Computed values

Within rev-vdW-DF2//r2SCAN+rVV10, the reaction Ni(N2H4)* + N2H4(g) → Ni(N2H4)2* at a top Ni atom (originally bonded to 5 Cl) on NiCl2(10-14) (1.44 nm² cell) (remark: not checked against measurements) is found to have a reaction energy of the ligand's uptake of -1.54 eV.
Within RPBE, Cl on an interfacial Si site (coincidence interface, Si-terminated CoSi$_{2}$(111) / N-terminated WC-type TaN(0001)) (A = 0.86 nm² per solute, coincidence lattice of 7:12 surface meshes, azimuthal rotation 10.9°, TaN strained by -2.2% and -2.2%) (remark: not checked against measurements; an idealized interface, with no sites tried inside the TaN; a lower structure may exist; the clean interface may be only metastable) is found to have a segregation energy from a substitutional site in bulk CoSi2 (negative if bound) (most stable site) of -1.14 eV.
the gas-phase reaction Co(tmeda)Cl2 → Co(tmeda)Cl + Cl (tmeda: tetramethylethylenediamine) was studied in a collision-limit estimate on CCSD(T)//PBE0-D3(BJ) with Lindemann falloff (remark: not checked against measurements; the program warned about an electronic state), where its log10 of an upper bound on the rate constant in s⁻¹ (300 °C, in 100 Pa of N2) equals -21.0.
Within ωB97M-V with measured sublimation enthalpies and rev-vdW-DF2's formation energy of the solid, the reaction Ti(N(CH3)2)4(g) + 3 Al(CH3)3(g) → Al3Ti(s) + 4 CH3NCH2(g) + 5/2 C2H6(g) + 4 CH4(g) (remark: this method missed its lab check) is found to have a reaction enthalpy at 298 K of 0.52 eV.
gaseous SnCl3I (name: trichloroiodotin) was studied in ωB97M-V//ωB97X-D3(BJ), where its I 5p share of the orbital emptied by vertical ionization equals 94 %, its Cl 3p share of the orbital emptied by vertical ionization equals 5 % and its root-mean-square radius of the orbital emptied by vertical ionization equals 1.6 Å.
Within RPBE on rescaled r2SCAN geometries, a single F atom inserted into amorphous TaN (one cell, most stable site, distances to neighboring Ta atoms 2.11, 2.12 and 2.49 Å, without ZPE correction) (remark: not checked against measurements; a learned potential made the glass) is found to have a solution energy at the most stable site (per atom, from F2 gas) of -3.39 eV.
Within HSE06 on r2SCAN+rVV10 geometries, Ca:HfO$_{2}$ in the antipolar Pbca phase, 3.12 cation% Ca, with compensating V_O on 1.56% of O sites (+3% biaxial strain relative to the polar phase's (001) plane, lowest-energy orientation for this phase, one Hf$_{31}$CaO$_{63}$ SQS cell) (remark: not checked against measurements) is found to have a highest filled level relative to the polar Pca21 film's (aligned at the anions) of -0.09 eV and a lowest empty level relative to the polar Pca21 film's (aligned at the anions) of 0.55 eV.
Within scalar-relativistic r2SCAN, the isolated neutral N–Cs diatomic system (pair potential normalized to the Coulomb repulsion of the bare nuclei, lowest electronic state obtained) (remark: not checked against measurements) is found to have a screening function (0.5 Å apart) of 0.0710, a screening function (0.6 Å apart) of 0.0488, a screening function (0.7 Å apart) of 0.0348, a screening function (0.8 Å apart) of 0.0252, a screening function (0.9 Å apart) of 0.0180 and a screening function (1 Å apart) of 0.0124.
Mn on Ga's site in InGaZnO4 (P2/m) (Ga and Zn ordered in rows, charge +1, spin 3/2, about Cs symmetry, nucleus: O with 1 Mn at 1.78 Å and 2 Zn at 2.04 Å, 1.78 Å from the atom with the most spin) was studied in r2SCAN on HSE06 geometries, where its quadrupole coupling eQVzz/h of ¹⁷O equals -6.39 MHz and its net spin on the atom (in its Voronoi cell) equals 0.038 electrons.
the isolated neutral B–Xe diatomic system (lowest-energy spin-unrestricted solution found) was studied in scalar-relativistic LDA (remark: unlike r2SCAN's), where its net number of unpaired spins (1.5 Å apart) equals 1 and its net number of unpaired spins (1.6 Å apart) equals 1.
Within rev-vdW-DF2//r2SCAN+rVV10, the removal of one surface atom as H2O(g) on initially clean (10-10) facet of wurtzite-phase ZnO with HF adsorbed to an areal density of 3.0 × 10¹⁴ cm⁻² (simulation cell with a 1.34 nm² cross-section parallel to the surface) (remark: not checked against measurements; an upper bound) is found to have a removal energy (at the easiest site found, with any ligands taken from the surface) of 1.67 eV.
Within LAK on r2SCAN geometries, an O atom (neighbours In at 2.07 Å (which has 4 O), In at 2.26 Å (6 O), In at 2.30 Å (5 O), In at 2.33 Å (5 O); 2.94 Å from the defect) at an O vacancy (charge +1; the missing O was bonded to 3 In; nearest metals In at 2.1 Å, In at 2.4 Å, In at 3.2 Å, In at 3.3 Å and Ga at 3.5 Å) in amorphous multicomponent oxide with In, Ga and Zn cations in a mole ratio of 3:2:1 (remark: not checked against measurements; a learned potential made the glass; it may ionize in a larger cell; this form is never the stable one in HSE06) is found to have an isotropic ¹⁷O hyperfine coupling of -99.0 MHz, a principal ¹⁷O hyperfine value (smallest in size) of -95.0 MHz, a principal ¹⁷O hyperfine value (middle in size) of -95.0 MHz and a principal ¹⁷O hyperfine value (largest in size) of -105 MHz.
Tetrakis(ethylmethylamido)hafnium adsorbed on a full inhibitor layer of acetic acid (bound by AcOH → C2H3O2* + ½ H2; 6.7 per nm²) on bare Cu(111) slab (cell footprint 1.48 nm², gas pressure set to 10 Pa) was studied in transition-state theory on optB88-vdW//r2SCAN+rVV10 (remark: not checked against measurements; with estimated vibrations), where its log10 of the equilibrium fractional coverage by the intact molecule, ignoring reactions (250 °C) equals -9.7.
Within r2SCAN+rVV10 on rescaled rev-vdW-DF2 geometries, a single S-for-Si substitution 3.1 Å beneath the terminating Ni layer of δ-Ni$_{2}$Si(100) (lattice constants ordered b < a < c) (remark: the same calculation in rev-vdW-DF2 missed its lab check on pure metals; the clean slab may be magnetic) is found to have a substitution energy (S taken from gaseous H2S minus H2, Si returned to solid Si) of 1.54 eV.
Within HSE06 on r2SCAN geometries, an H atom (of a hydroxyl; nearest O at 0.989 and 1.92 Å; its O has Ga at 1.95 Å (which has 4 O), In at 2.40 Å (6 O), In at 2.58 Å (6 O)) at interstitial H (charge -1; as a hydroxyl; nearest metals Ga at 2.4 Å, In at 2.8 Å, In at 3.0 Å, In at 3.1 Å and In at 3.1 Å) in amorphous multicomponent oxide with In, Ga and Zn cations in a mole ratio of 10:1:1 (remark: such values missed their lab check, which had only other elements; a learned potential made the glass; metals trap two of the electrons, and in HSE06 such forms are almost never as stable as charge +1; includes a lasting rearrangement of the glass) is found to have a quadrupole coupling C_Q of ²H of 0.230 MHz and a field-gradient asymmetry η of 0.10.
lone Rh atom on a substrate-free pristine 1H-MoSe$_{2}$ single layer was studied in r2SCAN+rVV10 (remark: this method missed its lab check), where its binding energy (at its deepest site, against the free atom, positive if bound) equals 2.70 eV, its energy relative to the free atom (at the transition state for passing through) equals -0.71 eV, its energy relative to bulk Rh (at its deepest site) equals 3.09 eV and its energy relative to bulk Rh (at the transition state for passing through) equals 5.08 eV.
A Cl atom (bonded to Ta, and to Al of the surface; Cl-Ta 2.62 Å, Cl-surface Al 2.19 Å) of intact adsorbed TaCl5 on a-Al$_{2}$O$_{3}$ (7.2 F/nm²) (adsorbate coverage of 0.90 per nm²) was studied in HSE06 ΔSCF on r2SCAN+rVV10 geometries (remark: not checked against measurements; one small patch, and a learned potential made the glass; the surface is metastable, as it has a lower form; a bond of the surface opens), where its core-level Cl 2p3/2 binding-energy shift (relative to Cl bonded to Ta in gaseous TaCl5, 2.27 Å from its heavy neighbour) equals -0.19 eV.
2H-MoTe2 (P63/mmc) with Ta on 12.5% of the Mo sites (1.6×10²¹ cm⁻³) (bulk layered crystal, periodic array of neutral dopants, at the undoped r2SCAN+rVV10 lattice, no spin-orbit coupling) was studied in LAK on r2SCAN+rVV10 geometries (remark: not checked against measurements), where its number of free holes per dopant equals 1.
Within r2SCAN meta-GGA, silver at a substitutional site (Ag$_{\mathrm{Si}}$) in diamond cubic silicon (Fd-3m) (lowest-energy structure taken separately for each charge) (remark: the spin is unsure) is found to have a relaxation volume (charge -1, Fermi level at the valence band top) of 3.4 Å³, a relaxation volume (charge -1, Fermi level at the conduction band bottom) of 6.2 Å³, a slope of the formation energy with tensile biaxial strain in the (001) plane (charge -1, Fermi level at the valence band top, minimum over orientations) of -175 meV/%, a slope of the formation energy with tensile biaxial strain in the (001) plane (charge -1, Fermi level at the valence band top, maximum over orientations) of 49 meV/%, a slope of the formation energy with tensile strain under uniaxial stress along [110] (charge -1, Fermi level at the valence band top, minimum over orientations) of -82 meV/% and a slope of the formation energy with tensile strain under uniaxial stress along [110] (charge -1, Fermi level at the valence band top, maximum over orientations) of 23 meV/%.
interstitial O at the asymmetric 86° grain boundary (8 -9 1 5)/(4 -3 -1 -15) in hcp Ru (site ranked 89 of 143 from the most stable by a learned potential, 0.97 solute atoms per nm²) was studied in PBEsol + Landauer transport (remark: the same calculation in r2SCAN missed its lab check on pure metals' clean boundaries; may depend on the cell's size), where its specific resistance added to the clean boundary's equals 0.059 fΩ m², its specific resistance equals 0.874 fΩ m², its mean electron reflection probability (incident from the (8 -9 1 5) grain) equals 56.0 %, its mean electron reflection probability (incident from the (4 -3 -1 -15) grain) equals 61.6 % and its Landauer conductance per area equals 0.6726 ×10¹⁵ S/m².
Within r2SCAN+rVV10, the etch step *MoF + *F → MoF2(g) (the Mo is an adatom, and takes F from the terrace) on Mo(110) whose terrace holds 3.6 F atoms per nm² (simulation cell with a 1.12 nm² cross-section parallel to the surface) (remark: not checked against measurements; the open-shell product is less sure) is found to have a reaction energy (to the separated products) of 5.09 eV, a desorption energy of the gaseous product of 4.84 eV and a desorption energy of the gaseous product (from its lowest adsorbed form found) of 5.25 eV.
Within RPBE//rev-vdW-DF2, adsorbed Si$_{2}$H$_{6}$ on Rh(111) with preadsorbed Cl at 4.0 atoms/nm² (1.01 nm² of surface per periodic cell) (remark: the same calculation in rev-vdW-DF2 missed its lab check on clean surfaces; it may split as it lands) is found to have an adsorption energy (negative if bound) of 0.27 eV.
An O atom (bonded to 2 In and 1 Ga at 1.88 to 2.22 Å) in amorphous multicomponent oxide with In, Ga and Zn cations in a mole ratio of 4:2:3 (undefected host, quenched structure no. 3) was studied in LAK on r2SCAN geometries (remark: such values missed their lab check; a learned potential made the glass), where its quadrupole coupling C_Q of ¹⁷O equals 2.69 MHz.
the gas-phase reaction Al(CH3CH(CH2)CH3)2Cl → Al(CH3CH(CH2)CH3)2 + Cl was studied in ωB97M(2)//PBE0-D3(BJ) (remark: not checked against measurements), where its reaction enthalpy at 298 K equals 516.0 kJ/mol.
Within CCSD(T)//ωB97X-D3(BJ), the dissociative attachment process e + TeF$_{2}$ → F⁻ + TeF in the gas phase (remark: not checked against measurements) is found to have a thermochemical threshold energy at 0 K of 0.36 eV.
Within HSE06 on r2SCAN geometries, an O atom (neighbours Ga at 1.85 Å (which has 3 O), Ga at 1.87 Å (5 O), Ga at 1.99 Å (6 O); 2.9 Å from the defect) at an O vacancy holding one H (charge 0; as H on metal; the missing O was bonded to 3 Ga; nearest metals Ga at 1.6 Å, Ga at 1.8 Å, Ga at 2.0 Å, Ga at 3.2 Å and Ga at 3.4 Å) in amorphous Ga2O3 (remark: not checked against measurements; a learned potential made the glass; this form is never the stable one in HSE06) is found to have an isotropic ¹⁷O hyperfine coupling of -49.1 MHz, a principal ¹⁷O hyperfine value (smallest in size) of -36.9 MHz, a principal ¹⁷O hyperfine value (middle in size) of -36.9 MHz and a principal ¹⁷O hyperfine value (largest in size) of -73.4 MHz.
SiH$_{2}$CH$_{2}$CHCH$_{2}$ on Si-terminated MnP-type RhSi(011), axes b < a < c was studied in rev-vdW-DF2, where its shortest bond from adsorbate C to surface Rh equals 2.21 Å, its shortest bond from adsorbate C to surface Si equals 1.92 Å, its shortest bond from adsorbate Si to surface Rh equals 2.38 Å, its shortest bond from adsorbate H to surface Rh equals 1.80 Å, its longest C-C bond length within the adsorbate equals 1.53 Å and its C-Si bond length within the adsorbate equals 1.90 Å.
the reaction CH3CHCH2* → CH3CHCH* + H* on Al/Rh-terminated RhAl(110) was studied in harmonic transition-state theory on optB88-vdW//rev-vdW-DF2 (remark: the same calculation in rev-vdW-DF2 missed its lab check on barriers), where its log10 of the forward rate constant in s⁻¹ (200 °C) equals 6.5, its log10 of the forward rate constant in s⁻¹ (300 °C) equals 7.6, its log10 of the forward rate constant in s⁻¹ (400 °C) equals 8.4, its log10 of the backward rate constant in s⁻¹ (300 °C, per site at unit coverages) equals 8.8 and its log10 of the reaction probability per collision from the gas (300 °C) equals -1.5.
Within r2SCAN+rVV10, the reaction Nb-O + H2O → Nb-OH + H-O of one molecule with one Nb-O bond in amorphous Nb2O5 (at one 1.88 Å bond picked for a low transition state, with the attacked Nb bonded to 5 O, and the leaving O to 2 Nb at an angle of 99° to the bond) (remark: this method missed its lab check on reaction energies; a learned potential made the glass; other bonds change too; the search is unsure in glasses with a metal; the molecule splits at another bond first; the attacked bond doesn't fully break) is found to have a free energy of reaction (each gas at 1 bar, 25 °C) of -0.80 eV, a free energy of reaction (each gas at 1 bar, 400 °C) of -0.14 eV and a free energy of reaction (each gas at 1 bar, 900 °C) of 0.70 eV.
wurtzite-type GaN with ytterbium substituted on 4.17% of the cation sites (fully relaxed, single Ga$_{46}$Yb$_{2}$N$_{48}$ SQS, single domain) was studied in HSE06 hybrid DFT (remark: not checked against measurements), where its piezoelectric constant e33 equals 0.87 C/m², its piezoelectric constant e31 equals -0.44 C/m², its piezoelectric constant e15 equals -0.30 C/m² and its piezoelectric constant e31,f of a clamped film equals -0.68 C/m².
Within r2SCAN meta-GGA, Ta on B's site in Al7BN8 (Cm) (an ordered alloy) is found to have a distance from the Ta atom to its nearest neighbour, N (charge +2) of 1.95 Å, a displacement of the Ta atom from the lattice site (charge +2) of 0.15 Å, a distance from the Ta atom to its nearest neighbour, N (charge +1) of 1.97 Å, a displacement of the Ta atom from the lattice site (charge +1) of 0.30 Å, a distance from the Ta atom to its nearest neighbour, N (charge 0) of 2.08 Å and a displacement of the Ta atom from the lattice site (charge 0) of 0.36 Å.
Si$_{3}$H$_{8}$* + I* → SiH$_{3}$SiH$_{2}$SiH$_{2}$* + HI* on Si-terminated Mo$_{3}$Si(110) was studied in harmonic transition-state theory on r2SCAN+rVV10//rev-vdW-DF2 (remark: the same calculation in rev-vdW-DF2 missed its lab check on barriers; an adsorbate has partly split), where its log10 of the backward rate constant in s⁻¹ (300 °C, per site at unit coverages) equals 9.6.